{"compound": "amorphous HfO2 with 6.7 OH per nm²", "system": "methoxo(methyl)bis(methylcyclopentadienyl)hafnium adsorbed on a full inhibitor layer of bis(dimethylamino)dimethylsilane (bound by SiMe2(NMe2)2 + H* → SiC4H12N* + C2H7N; 1.7 per nm²), 1.19 nm² cell, gas at 10 Pa", "method": "transition-state theory on ωB97M-V//r²SCAN+rVV10", "remark": "not checked against measurements; one patch of a glass that a learned potential made; with estimated vibrations", "log₁₀ of the equilibrium fractional surface coverage of the undissociated molecule at 250 °C, reactions excluded": -7.5}
{"compound": "adsorbate-free Rh (111) facet", "system": "Mo atom (in MoO2; bonded to 2 O, and to 3 Rh of the surface) of the adsorbed product of the step MoO2Cl* → MoO2* + Cl* (earlier: MoO2Cl2 dissociates at its bond to Cl), surface coverage 1.01 nm⁻²", "method": "RPBE ΔSCF on r²SCAN+rVV10 geometries", "remark": "not checked against measurements; the product may have lower forms; less sure for a transition metal in a compound", "EB(Mo 3d5/2) + Φ(adsorbate-free surface) − EB(Mo 3d5/2, Mo bonded to 2 O and 2 Cl in MoO2Cl2 gas) [eV]": -5.41}